First-principles data

MACE-MPA-0 (machine-learned potential) gives simple cubic Ge (Pm-3m) a bulk modulus of 63 GPa. Experiment gives Ge (diamond, Fd-3m) a bulk modulus of 74.9 GPa (0 K).
GFN1-xTB (tight binding) gives Ni₄GeSi₃ (#6) (remark: doubtful: it relaxed to a cell whose proportions differ from the given one's by over 8%) a bulk modulus of 90 GPa.
MACE-MPA-0 (machine-learned potential) predicts that Al₆P₅As (#8) has a bulk modulus of 77 GPa.
SevenNet-0 (machine-learned potential) predicts that CsLiTa₂O₆ (#25) has a bulk modulus of 34 GPa.